DFT results

With r2SCAN, we obtain for a substitutional Si impurity at the Al site (Si_{Al}) (next to 8 Ir) in Al5PtIr4 (space group P4/mmm) (1 out of 20) a substitution energy of 1.24 eV.